compound, space group, case, method, remark, result
elementary step *RuO(Me-amd) → *RuO + *Me-amd on Ru(10-11), -, "Me-amd: N,N'-dimethylacetamidinate", rev-vdW-DF2, this method missed its lab check, activation barrier from the adsorbed reactant 0.59 eV
α-quartz SiO2(0001) with a geminal silanol density of 9.7 nm⁻², -, "etch step (*O)2SiF2 + CH3F(g) → (*O)SiF3 + *OCH3 (CH3F breaking the Si-O back bond), 1.44 nm² surface cell", transition-state theory on r2SCAN+rVV10, this method missed its lab check on barriers, "log10 of the rate of crossing the barrier in s⁻¹ (from the gas at 1 Torr, per free site, 25 °C) -44.5; log10 of the rate of crossing the barrier in s⁻¹ (from the gas at 1 Torr, per free site, 250 °C) -24.9; log10 of the rate of crossing the barrier in s⁻¹ (from the gas at 1 Torr, per free site, 600 °C) -14.2; log10 of the rate constant of crossing the barrier in s⁻¹ (from the adsorbed state, 25 °C) -41.6; log10 of the rate constant of crossing the barrier in s⁻¹ (from the adsorbed state, 250 °C) -19.3; log10 of the rate constant of crossing the barrier in s⁻¹ (from the adsorbed state, 600 °C) -7.3"
single Al-for-Si substitution in the terminating Ni/Si plane of NiSi(111), -, lattice parameters b < a < c, RPBE on rescaled rev-vdW-DF2 geometries, the same calculation in rev-vdW-DF2 missed its lab check on pure metals, "substitution energy (Al taken from solid Al, Si returned to solid Si) -0.09 eV; segregation energy (from the like site 4.9 Å deep, negative if this site is favored) 0.01 eV"
Pca2_1 Hf0.5Zr0.5O2 (111) slab in vacuum (5 cation layers), -, "spontaneous polarization along c, Hf/Zr/Hf/Zr plane sequence, top and bottom surfaces each with 1 HF added per 45 Å²", one-shot HSE06 on r2SCAN+rVV10 orbitals and geometries, not checked against measurements; sensitive to the arrangement of H; the k-mesh can miss a band edge, "electron affinity (from the bulk band edge, polarization's positive face) 2.10 eV; electron affinity (from the bulk band edge, polarization's negative face) 3.60 eV"
m-HfO2, -, "Se-on-O substitution (Se_O), at the O site with 3 Hf neighbors (average distance 2.08 Å), spin moment 0 μB in the 0 charge state and 1 μB in the -1 charge state", DD-r2SCAN, such values missed their lab check, vertical photoionization energy (electron release from charge -1) 1.56 eV
"a 2-atom Co cluster on Si(100)-(2×1), with one H on each dimer atom", -, "lowest form found, including any reaction with the surface", HSE06+D3(BJ)//r2SCAN+rVV10, "the same calculation in r2SCAN+rVV10 missed its lab check; an atom lies within the surface; it reacts with the surface, and a lower structure may well be missing", binding energy per atom against isolated adatoms (positive if bound) 0.24 eV; binding energy per atom against free atoms (positive if bound) 2.32 eV
amorphous InGaZnO4 of low density (5.53 g/cm³), -, "Zn atom (bonded to 4 O; 2.14 Å from the defect) at an O vacancy (charge +2; the missing O was bonded to 2 Ga and 2 Zn; nearest metals Zn at 2.1 Å, Ga at 2.3 Å, Ga at 2.4 Å, Zn at 2.4 Å and Ga at 2.9 Å)", DFT (r2SCAN), "not checked against measurements; a learned potential made the glass; without the cell's charged background, about 0.2 eV higher per unit of positive charge; with the core hole its sign may differ", initial-state Zn 1s binding-energy shift (relative to its element's mean in the defect-free film) 0.91 eV; initial-state Zn 1s binding-energy shift (relative to the same atom without the defect) 0.67 eV
"Be-substituted wurtzite AlN, 12.5% on cation sites, with 4.17% of N sites vacant to compensate", -, "zero external stress, random alloy modelled by one Al42Be6N46 SQS", hybrid DFT (HSE06), the same calculation in r2SCAN+rVV10 missed its lab check, optical permittivity perpendicular to c 4.09; optical permittivity along c 4.26
Ta-doped Σ11 (113)[1-10] symmetric tilt grain boundary in bcc Mo, -, solute coverage of one atom per 0.99 nm², RPBE, the same calculation in r2SCAN missed its lab check, segregation energy from a substitutional site in bulk Mo (negative if bound) (most stable site) -0.40 eV
clean Ir(111), -, "Hf atom (bonded to 4 Cl, and to 2 Ir of the surface) of intact adsorbed HfCl4, at a coverage of 0.98/nm²", r2SCAN ΔSCF on r2SCAN+rVV10 geometries, "its lab check passed, but had no case like this; its calibration, in a metal, may not carry over; less sure for a transition metal in a compound", "core-level Hf 4f7/2 binding energy (from the Fermi level, calibrated to one measured line) 15.69 eV"
amorphous Al2O3 with 7.2 OH/nm², -, "reaction HfCp2Cl2 → Hf(C5H5)2Cl* + Cl* (HfCp2Cl2 = dichlorobis(cyclopentadienyl)hafnium), 1.11 nm² supercell", ωB97M-V//r2SCAN+rVV10, not checked against measurements; one patch of a glass that a learned potential made; the product isn't quite the equation's; the slab has a lower form, reaction energy (from the separated reactants to the adsorbed products) -1.56 eV
WSi2, I4/mmm, "freestanding 2.97 nm thick membrane with (101) surface orientation, made, 30 atomic planes, both surfaces ending in Si 0.99 Å above the adjacent W plane as cut", PBEsol + non-self-consistent spin-orbit coupling on rescaled r2SCAN geometries, -, density of states at the Fermi level 0.252 states/(eV atom)
Pca2_1 HfO2 (100) slab in vacuum (6 cation layers), -, "polar axis along c, 1×2 supercell, clean surfaces, 2 La substituting for Hf in the second cation layer, 1 O vacancy, both per 51 Å² supercell", r2SCAN on r2SCAN+rVV10 geometries, not checked against measurements; includes a move of the O vacancy to the surface, solution energy (taking up hexagonal La2O3 and giving off monoclinic HfO2) 0.594 eV per La; change on doping in the vacuum-level step (face near the dopants minus far face) -0.07 eV
amorphous oxide with a metal composition of In:Ga:Zn = 1:1:4, -, "Zn atom (with a share of the trapped electrons; neighbours O at 1.95, 2.00 and 2.06 Å; nearest metal In at 2.68 Å; 2.48 Å from the defect) at interstitial H (charge -1; as a hydroxyl; nearest metals Ga at 2.4 Å, Zn at 2.5 Å, Zn at 2.6 Å, Ga at 2.8 Å and Ga at 3.0 Å)", DFT (r2SCAN), "a learned potential made the glass; it may ionize in a larger cell; metals trap two of the electrons, and in HSE06 such forms are almost never as stable as charge +1", gain of s electrons in the atom's sphere (relative to the same atom without the defect) 0.06
single Ru adatom on Ni-substituted Cu(100) (Ni in 1/4 of the top layer), -, -, transition-state theory on r2SCAN+rVV10, "not checked against measurements; the added element's arrangement is assumed; the prefactor is assumed, and may be tenfold off", rate per path of exchange with a surface atom (25 °C) 0.011 s⁻¹; rate per path of exchange with a surface atom (100 °C) 9.6 s⁻¹; rate per path of exchange with a surface atom (250 °C) 21000 s⁻¹; rate per path of exchange with a surface atom (400 °C) 1.5e+06 s⁻¹
the aqueous cleavage of the B-O bond of BF2-OSi(OH)3 (a cluster model of borosilicate glass) by water (helped by H3PO4), -, "3 further explicit waters, etchant at 1 mol/L, associative path", r2SCAN-D4/SMD//B3LYP-D4, "this method missed its lab check; no saddle was found, so a constrained structure stands in for it; in ωB97M-V/SMD it lies below a neighboring minimum, so is no barrier from that side", "Gibbs energy of the first transition state relative to the separated reactants (B-O forms, 25 °C) 4.5 kJ/mol"
"initially bare Al(110), after adsorbing 6.7 Cl per nm²", -, "reaction Cl(g) → Cl(surface), 0.90 nm² cell", r2SCAN+rVV10, this method missed its lab check, mean reaction energy (from zero up to this coverage) -3.80 eV
vacant O site near the boundary between non-crystalline Al2O3 and non-crystalline InGaZnO4, -, "at a depth of 1.2 Å in amorphous Al2O3 from interface 1, with 2 Al and 1 Ga nearest neighbors, EF = E_VBM of a-InGaZnO4, relative to molecular O2", hybrid DFT (HSE06), one site in one model; includes a wider rearrangement of the stack; not converged with the cell's size; not checked against measurements, formation energy (charge +1) 2.37 eV; formation energy (charge 0) 4.74 eV
amorphous oxide with a metal composition of In:Ga:Zn = 1:2:1, -, "O atom (bonded to 1 In, 1 Ga and 1 Zn; 2.90 Å from the defect) at an O vacancy (charge 0; the missing O was bonded to 1 In, 2 Ga and 1 Zn; nearest metals Ga at 1.6 Å, In at 1.6 Å, Zn at 1.9 Å, Ga at 3.2 Å and Ga at 3.2 Å)", DFT (r2SCAN), not checked against measurements; a learned potential made the glass; includes a lasting rearrangement of the glass; with the core hole its sign may differ, initial-state O 1s binding-energy shift (relative to its element's mean in the defect-free film) -0.24 eV; initial-state O 1s binding-energy shift (relative to the same atom without the defect) 0.06 eV
amorphous Ga-Zn-O with Ga:Zn = 1:5, -, "H atom (of a hydroxyl; nearest O at 0.988 and 1.80 Å; its O has Zn at 1.93 Å (which has 4 O), Zn at 2.06 Å (4 O)) at interstitial H (charge -1; as a hydroxyl; nearest metals Zn at 2.4 Å, Zn at 2.4 Å, Zn at 2.6 Å, Zn at 2.6 Å and Zn at 3.3 Å)", DFT (r2SCAN), "such values missed their lab check, which had only other elements; a learned potential made the glass; it may ionize in a larger cell; metals trap two of the electrons, and in HSE06 such forms are almost never as stable as charge +1; includes a lasting rearrangement of the glass", quadrupole coupling C_Q of ²H 0.228 MHz; field-gradient asymmetry η 0.03
rutile TiO2 with 2 Y for Ti and 2 Cl for O in 8 formula units, -, "lowest arrangement found, stress-free, space group Imma, the ideal rutile cell's axes a ≤ b", PBEsol on r2SCAN+rVV10 geometries, this method missed its lab check, optical permittivity along a 5.98; optical permittivity along b 5.98; optical permittivity along c 6.42
neutral S atom interacting with a neutral I atom in vacuum, -, "lowest electronic state found, classical scattering, repulsive part of the potential, vs. center-of-mass energy", scalar-relativistic ωB97M-V, not checked against measurements, momentum-transfer cross section (at 100 eV) 4.61 Å²; momentum-transfer cross section (at 300 eV) 2.72 Å²; momentum-transfer cross section (at 1000 eV) 1.36 Å²; momentum-transfer cross section (at 3000 eV) 0.650 Å²
MoF5* dissociation into MoF4* and F* on the Si-terminated (112) surface of tetragonal MoSi2 with 7.3 preadsorbed H atoms per nm², -, surface cell area 1.24 nm², harmonic transition-state theory on r2SCAN+rVV10//rev-vdW-DF2, "the same calculation in rev-vdW-DF2 missed its lab check on clean surfaces' barriers; the surface itself rearranges; the layer rearranges into a higher form than its reference, and a lower one may exist; no saddle, as the path falls straight to the products; may be too fast, as any rise to the separated fragments isn't counted; further bonds break past the saddle", log10 of the forward rate constant in s⁻¹ (200 °C) 7.7; log10 of the forward rate constant in s⁻¹ (300 °C) 8.5; log10 of the forward rate constant in s⁻¹ (400 °C) 9.0
the reaction Co(EtCp)2(g) + SiHCl3(g) → CoSi(s) + 2 cyclo[C(CHCH3)CHCHCHCH](g) + 3 HCl(g), -, -, optB88-vdW//rev-vdW-DF2, "this method missed its lab check, putting depositions too far uphill", electronic reaction energy 3.29 eV; reaction free energy with each gas at 1 bar (200 °C) 0.88 eV; reaction free energy with each gas at 1 bar (300 °C) 0.44 eV; reaction free energy with each gas at 1 bar (400 °C) 0.00 eV